Q: What does r2SCAN0 give for fluorite-type AuGa2?
A: The E_form is -0.23 eV per atom.

Q: What does r2SCAN meta-GGA give for CeRhIn5 intermetallic in P4/mmm, no. 123?
A: The E_form is -0.57 eV per atom.